{"formula": "rhombohedral KCuAl2Cl8", "sg": "R-3", "xc": "DFT-r2SCAN", "r²SCAN energy gap without spin-orbit interaction [eV]": 2.99}
{"formula": "BaCu2TiS4", "sg": "I222", "xc": "DFT-r2SCAN", "volume [Å³/atom]": 23.1}